DFT results

r²SCAN+rVV10 predicts that Ca-substituted polar orthorhombic HfO2 with Ca on 6.25% of cation sites and 3.12% of the O sites vacant to compensate it (0% biaxial strain relative to the polar phase's (111) plane, lowest-energy orientation for this phase, one Hf30Ca2O62 SQS cell) has a volume/cation of 33.47 Å^3 and a mean in-plane stress (tensile positive) of 0.2 GPa.